Calculated properties

A C atom (in a molecule with no bond to the surface; bonded to 3 H and Si; one of 3 alike) of intact adsorbed SiMe3(OMe) on α-cristobalite SiO2(101) with 4.9 single silanols per nm² (coverage 0.61 per nm²) was studied in PBEsol ΔSCF on r2SCAN+rVV10 geometries (remark: not checked against measurements), where its core-level C 1s binding-energy shift (relative to C bonded to 3 H and Si in gaseous SiMe3(OMe)) equals -0.10 eV.